First-principles data

Calculations on zirconium titanium ruthenium nitride (Zr₂TiRuN₄) [P2₁/m] with r2SCAN+rVV10 yield a DOS within ~0.4 eV of EF of 0.251 states/eV per atom.
Calculations on a Be substitutional on Al (Be_Al) in Nb₂AlC MAX phase (site fraction 1/8) with r2SCAN+SOC yield a DOS within ~0.4 eV of EF of 0.346 states/eV per atom.
Calculations on Hg substituting for Au in Au3Cu [Pm-3m] (4.17% Hg) with PBEsol yield a DOS within ~0.4 eV of EF of 0.305 states/eV per atom.
Calculations on barium gold tin antimonide (BaAu₂SnSb) [I4̄m2] with vdW-DF3-opt1 yield a DOS within ~0.4 eV of EF of 0.408 states/eV per atom.
With LDA, we obtain for copper aluminum germanide (Cu₉Al₂Ge) [P4/mmm] a DOS within ~0.4 eV of EF of 0.296 states/eV per atom.
Calculations on Hf2ZrCoNi2Al3 [Amm2] with r2SCAN yield a DOS within ~0.4 eV of EF of 0.603 states/eV per atom and a formation energy referenced to the P6̄2m phases of Zr₃CoNi₂Al₃ and Hf₃CoNi₂Al₃ of 0.316 meV atom⁻¹.
Calculations on BaCo₂Ga₃ intermetallic [Cmcm] with r2SCAN yield a DOS within ~0.4 eV of EF of 0.733 states/eV per atom.
With r2SCAN, we obtain for a neutral Zn vacancy defect (Vac_Zn) in RhPt₂Zn intermetallic [Cmmm] (32-atom host supercell) a DOS within ~0.4 eV of EF of 0.749 states/eV per atom.
With HSE12s, we obtain for Mg substituting for In in SrScPt2In [I-4m2] (1 in 5) a DOS within ~0.4 eV of EF of 0.495 states/eV per atom.
With HSEsol, we obtain for an Au substitutional on Rh (Au_Rh) (site 1 of 2) in Ti₆Rh₇Al₁₆ intermetallic [Fm3̄m] (site fraction 1/7) a DOS within ~0.4 eV of EF of 0.279 states/eV per atom.
With MS0, we obtain for magnesium silver oxide (MgAgO₂) [Cmmm] a DOS within ~0.4 eV of EF of 0.256 states/eV per atom.
With r2SCAN, we obtain for an Y substitutional on Ca (Y_Ca) (15-fold site) in Ca₃Cu₈Ga₃ intermetallic [P1̄] (site fraction 1/6) a DOS within ~0.4 eV of EF of 0.412 states/eV per atom.